DFT results

PBEsol predicts that a neutral vacancy on the Nb sublattice in 2H-NbLiS2 (32 atoms per supercell) (remark: doubtful) has a net spin moment of the cell of 0.068 μB and a largest spin moment on one atom of 0.012 μB. PBE gives a neutral Ge vacancy in SnGe2Si3N8 in C2 (28-atom cell) a net spin moment of the cell of 4 μB and a largest spin moment on one atom of 0.506 μB.